Computed values

[r2SCAN] MgGaAl (space group No. 62): plasma frequency ωp = 5.12 eV, root-mean-square Fermi velocity = 8.26 ×10⁵ m/s, product of electrical resistivity ρ and carrier mean free path λ = 16.3 ×10⁻¹⁶ Ω m², ħω_p,min = 4.10 eV, maximum Drude plasma frequency = 6.34 eV, ρλ along the most favorable axis = 11.0 ×10⁻¹⁶ Ω m²
[r2SCAN] In2Al (space group C2/c): plasma frequency ωp = 8.75 eV, root-mean-square Fermi velocity = 13.1 ×10⁵ m/s, product of electrical resistivity ρ and carrier mean free path λ = 8.71 ×10⁻¹⁶ Ω m², ħω_p,min = 8.66 eV, maximum Drude plasma frequency = 8.87 eV, ρλ along the most favorable axis = 8.64 ×10⁻¹⁶ Ω m²
[r2SCAN] Nb2Pd8As (space group Immm): plasma frequency ωp = 3.03 eV, root-mean-square Fermi velocity = 3.41 ×10⁵ m/s, product of electrical resistivity ρ and carrier mean free path λ = 19.3 ×10⁻¹⁶ Ω m², ħω_p,min = 1.86 eV, maximum Drude plasma frequency = 4.01 eV, ρλ along the most favorable axis = 11.3 ×10⁻¹⁶ Ω m²
[r2SCAN] Cu2Nb3Se6 (space group No. 36): plasma frequency ωp = 2.10 eV, root-mean-square Fermi velocity = 3.19 ×10⁵ m/s, product of electrical resistivity ρ and carrier mean free path λ = 37.0 ×10⁻¹⁶ Ω m², ħω_p,min = 1.69 eV, maximum Drude plasma frequency = 2.45 eV, ρλ along the most favorable axis = 28.0 ×10⁻¹⁶ Ω m²
[r²SCAN+rVV10] Ca2YSe3 (space group No. 164): plasma frequency ωp = 3.28 eV, root-mean-square Fermi velocity = 6.58 ×10⁵ m/s, product of electrical resistivity ρ and carrier mean free path λ = 30.5 ×10⁻¹⁶ Ω m², ħω_p,min = 1.60 eV, maximum Drude plasma frequency = 3.86 eV, ρλ along the most favorable axis = 22.2 ×10⁻¹⁶ Ω m²
[r2SCAN] Zr2RuRh (space group No. 123): plasma frequency ωp = 5.05 eV, root-mean-square Fermi velocity = 4.95 ×10⁵ m/s, product of electrical resistivity ρ and carrier mean free path λ = 10.3 ×10⁻¹⁶ Ω m², ħω_p,min = 5.03 eV, maximum Drude plasma frequency = 5.09 eV, ρλ along the most favorable axis = 9.98 ×10⁻¹⁶ Ω m²
[r2SCAN] ScRuCuAl (space group Pmmm): plasma frequency ωp = 5.62 eV, root-mean-square Fermi velocity = 6.21 ×10⁵ m/s, product of electrical resistivity ρ and carrier mean free path λ = 10.3 ×10⁻¹⁶ Ω m², ħω_p,min = 4.68 eV, maximum Drude plasma frequency = 6.41 eV, ρλ along the most favorable axis = 8.42 ×10⁻¹⁶ Ω m²
[r2SCAN] Ti4Rh5Cu (space group No. 123): plasma frequency ωp = 3.80 eV, root-mean-square Fermi velocity = 3.39 ×10⁵ m/s, product of electrical resistivity ρ and carrier mean free path λ = 12.2 ×10⁻¹⁶ Ω m², ħω_p,min = 1.92 eV, maximum Drude plasma frequency = 4.45 eV, ρλ along the most favorable axis = 8.80 ×10⁻¹⁶ Ω m²